Computed values

crystal; system; theory; remark; result
Σ29 (730)[001] symmetric tilt grain boundary in bcc Nb; -; RPBE; "not checked against measurements; may depend on the cell's size"; work of separation 3.01 J/m²
Σ25 (430)[001] symmetric tilt grain boundary in diamond-cubic C; -; HSE06; not checked against measurements; work of separation 8.30 J/m²
the Σ11 (113)[1-10] symmetric tilt grain boundary in fcc Ag; -; r2SCAN; not checked against measurements; work of separation 1.94 J/m²
fcc Rh(111)/Rh(111) interface with 7.1 × 10¹⁴ C atoms/cm² between the two sides; bottom to top, close-packed rows parallel, leads twinned; RPBE; "the same calculation in r2SCAN missed its lab check; an idealized interface"; work of separation (at the weakest cut) 3.02 J/m²
the (111)[1-10] symmetric tilt grain boundary in rutile SnO2; -; HSE06; not checked against measurements; work of separation 2.87 J/m²
the Σ51 (1 1 10)[1-10] symmetric tilt grain boundary in bcc Mo; -; RPBE; not checked against measurements; work of separation 4.42 J/m²
Σ5 (310)[001] symmetric tilt grain boundary in diamond-cubic Ge; -; r2SCAN; not checked against measurements; work of separation 2.01 J/m²
(31-41) twin in hcp Re; -; RPBE; not checked against measurements; work of separation 4.57 J/m²
Pd3Si-terminated Fe2P-type Pd2Si(0001) / 7.4 Cl atoms per nm² / Pd3Si2-terminated Fe2P-type Pd2Si(0001) junction; stack order bottom → top, close-packed atomic rows parallel, both electrodes aligned; PBEsol; "the same calculation in r2SCAN missed its lab check; an idealized interface; the parted faces rebuild"; work of separation (at the weakest cut) 0.62 J/m²
Σ59 (7-13)[11-2] symmetric tilt grain boundary in diamond-cubic Si; -; HSE06; not checked against measurements; work of separation 2.59 J/m²
(102) twin boundary in C54-phase TiSi2; a shortest, c longest; r2SCAN; "not checked against measurements; the work of separation may be too high; may not be converged"; work of separation 3.02 J/m²
Σ55 (9-52)[11-2] symmetric tilt grain boundary in bcc Ta; -; RPBE; "not checked against measurements; may depend on the cell's size"; work of separation 3.68 J/m²
Σ67 (337)[1-10] symmetric tilt grain boundary in rock-salt ZrN; -; r2SCAN; "not checked against measurements; a lower structure may exist; may depend on the cell's size"; work of separation 2.64 J/m²
Σ11 (332)[1-10] symmetric tilt grain boundary in rock-salt TiC; -; RPBE; not checked against measurements; work of separation 4.62 J/m²
Σ17(410) symmetric tilt grain boundary with rotation axis [001] in bcc tungsten; -; r2SCAN; not checked against measurements; work of separation 5.63 J/m²
Σ9 (111)/(-1-15) asymmetric tilt CSL boundary about the [1-10] axis in fcc Au; -; PBEsol; "not checked against measurements; the work of separation may be too high; may depend on the cell's size"; work of separation 1.83 J/m²
Σ77 (8-23)[11-2] symmetric tilt grain boundary in CsCl-type RuAl; -; PBEsol; not checked against measurements; work of separation 4.02 J/m²
the Σ57 (227)[1-10] symmetric tilt grain boundary in CsCl-type RhAl; -; RPBE; not checked against measurements; work of separation 2.78 J/m²
C11b WSi2(110)/C11b WSi2(110) interface containing 7.1 × 10¹⁴ O atoms/cm²; bottom-to-top order, close-packed directions parallel; r2SCAN; "this method missed its lab check; an idealized interface; a lower structure may exist"; work of separation (at the weakest cut) 2.12 J/m²
the (32-52) twin boundary in WC-type TaN; -; PBEsol; not checked against measurements; work of separation 4.33 J/m²
(10-11)[1-210] symmetric tilt grain boundary in AlB2-type TiB2; -; r2SCAN; not checked against measurements; work of separation 3.51 J/m²
fcc Ir(111)/Ir(111) interface with 6.9 × 10¹⁴ S atoms/cm² between the two sides; bottom to top, close-packed rows parallel, leads twinned; RPBE; "the same calculation in r2SCAN missed its lab check; an idealized interface; the parted faces rebuild"; work of separation (at the weakest cut) 1.58 J/m²
fcc Cu(111)/Cu(111) interface with 7.5 × 10¹⁴ O atoms/cm² between the two sides; stack order bottom → top, close-packed atomic rows parallel, both electrodes aligned; RPBE; "the same calculation in r2SCAN missed its lab check; an idealized interface"; work of separation (at the weakest cut) 0.67 J/m²
two FeB-type TiSi(010) electrodes joined by 7.7 O atoms per nm²; bottom-to-top order, close-packed directions parallel; RPBE; "the same calculation in r2SCAN missed its lab check; an idealized interface; the parted faces rebuild"; work of separation (at the weakest cut) 1.47 J/m²
interface between Al- and Al2-terminated θ-CuAl2(110) slabs with 3.3 interfacial F atoms per nm²; bottom-to-top order, close-packed directions parallel; PBEsol; "the same calculation in r2SCAN missed its lab check; an idealized interface"; work of separation (at the weakest cut) 1.76 J/m²
(312) twin boundary of C11b-MoSi2; -; RPBE; not checked against measurements; work of separation 2.31 J/m²
the Σ5 (210)[001] symmetric tilt grain boundary in rock-salt MgO; -; HSE06; not checked against measurements; work of separation 1.98 J/m²
Σ19 (532)[-111] symmetric tilt grain boundary in L12 Al3Sc; -; RPBE; not checked against measurements; work of separation 1.73 J/m²
(11-23) twin boundary in corundum Al2O3; -; r2SCAN; "not checked against measurements; the cut leaves faces that lie above the crystal's plain ones"; work of separation 2.95 J/m²
symmetric [1-210] tilt GB on the (20-21) plane in hcp Ru; -; PBEsol; not checked against measurements; work of separation 5.85 J/m²
the C54 TiSi2(001) / 7.7 N atoms per nm² / bcc Mo(110) junction; listed from the bottom up, matched at 4:11 surface cells, strained by up to 2%, each crystal's close-packed rows turned from the last one's by 13°, with a the shortest axis and c the longest; PBEsol; "the same calculation in r2SCAN missed its lab check; an idealized interface; the parted faces rebuild; a lower structure may exist"; work of separation (at the weakest cut) 3.25 J/m²
Σ3 (112)[1-10] symmetric tilt grain boundary in CsCl-type IrAl; -; RPBE; not checked against measurements; work of separation 3.44 J/m²